Computed values

Sc2SeS2 (Immm) by Boltzmann equation in r2SCAN => isotropic average of the lattice thermal conductivity tensor at 300 K (Boltzmann transport, r2SCAN meta-GGA) 9.84 W/m·K, r2SCAN BTE phonon thermal conductivity κph in the direction of poorest heat conduction at 300 K 7.31 W/m·K, ratio of κL in the most conductive direction to that in the least conductive at 300 K (Boltzmann transport, r²SCAN) 1.71, mean phonon Γ/ω at 300 K (r2SCAN BTE) 1.40 %, coherence fraction κC/(κP + κC) at 300 K from r2SCAN BTE calculations 1.48 %
ZrSnSe4 (P2/m), temperature: 300 by Boltzmann equation in r2SCAN+rVV10 (remark: without scattering by electrons) => isotropic average of the lattice thermal conductivity tensor at 300 K (Boltzmann transport, r2SCAN meta-GGA) 2.20 W/m·K, smallest principal value of the lattice thermal conductivity tensor at 300 K from r²SCAN with van der Waals interactions 0.79 W/m·K, ratio of κL in the most conductive direction to that in the least conductive at 300 K (Boltzmann transport, r²SCAN) 4.76